Computed values

We ran r2SCAN meta-GGA on an Ir_Zr center in m-zirconia (charge state -1) (remark: such values missed their lab check, which had only other elements) and found that its initial-state Zr 3d core-level binding energy shift relative to the pristine crystal for an atom 3.9 Å from the defect center is -0.32 eV. We ran r2SCAN meta-GGA on F on O's site next to a vacancy of O in HfZrO4 (Pc) (polar orthorhombic phase, Hf and Zr in alternate (001) planes, charge -3, on the O site with 2 Hf at 2.04 to 2.13 Å and 1 Zr at 2.17 Å and the O site with 2 Zr at 2.04 to 2.16 Å and 1 Hf at 2.13 Å) (remark: such values missed their lab check, which had only other elements) and found that its initial-state Zr 3d core-level binding energy shift relative to the pristine crystal for an atom 1.1 Å from the defect center is -2.14 eV, its initial-state Hf 4f core-level binding energy shift relative to the pristine crystal for an atom 2.4 Å from the defect center is -0.71 eV, its initial-state Zr 3d core-level binding energy shift relative to the pristine crystal for an atom 2.8 Å from the defect center is -1.68 eV, its initial-state Zr 3d core-level binding energy shift relative to the pristine crystal for an atom 2.9 Å from the defect center is -0.19 eV, its initial-state Hf 4f core-level binding energy shift relative to the pristine crystal for an atom 3.4 Å from the defect center is -0.07 eV and its initial-state Hf 4f core-level binding energy shift relative to the pristine crystal for an atom 3.5 Å from the defect center is -1.31 eV.